Calculated properties

P6<sub>3</sub>mc InN(0001)B/P2<sub>1</sub>/m V<sub>2</sub>O<sub>5</sub>(001) heterostructure, coincidence cell 2
functional: r2SCAN+rVV10 with HSE06 band edges
valence offset (film less substrate): 2.08 eV
conduction offset (film less substrate): -0.0700 eV

P-4m2 AlInP2(100) [zincblende (110)] on Pm-3m SrZrO3(110)
functional: r2SCAN+rVV10 with HSE06 band edges
valence offset (film less substrate): 2.97 eV
conduction offset (film less substrate): 0.304 eV

P-3m1 Rb<sub>2</sub>PtC<sub>2</sub>(10-10)/R-3c Al<sub>2</sub>O<sub>3</sub>(11-23) heterostructure, coincidence cell 2
functional: r2SCAN+rVV10 with HSE06 band edges
valence offset (film less substrate): 2.57 eV
conduction offset (film less substrate): -4.14 eV

I-43d Bi<sub>4</sub>Ge<sub>3</sub>O<sub>12</sub>(110)/Fd-3m Si(110) heterostructure
functional: r2SCAN+rVV10 with HSE06 band edges
valence offset (film less substrate): -2.98 eV
conduction offset (film less substrate): 0.488 eV

Pmc21 InGaN2(100) [wurtzite (11-20)] on Fm-3m Be2C(111)
functional: r2SCAN+rVV10 with HSE06 band edges
valence offset (film less substrate): -1.40 eV
conduction offset (film less substrate): -1.71 eV

Pbam Ca<sub>2</sub>SnO<sub>4</sub>(010)/Fd-3m Si(111) heterostructure
functional: r2SCAN+rVV10 with HSE06 band edges
valence offset (film less substrate): -2.63 eV
conduction offset (film less substrate): 0.725 eV

P4<sub>1</sub>2<sub>1</sub>2 TeO<sub>2</sub>(100)/R-3c Ga<sub>2</sub>O<sub>3</sub>(10-11) heterostructure, coincidence cell 3
functional: r2SCAN+rVV10 with HSE06 band edges
valence offset (film less substrate): 1.74 eV
conduction offset (film less substrate): 1.23 eV

Fm-3m KI(110)/R-3m KSmS<sub>2</sub>(10-14) heterostructure
functional: r2SCAN+rVV10 with HSE06 band edges
remark: 4f levels left out
valence offset (film less substrate): -0.863 eV
conduction offset (film less substrate): 0.756 eV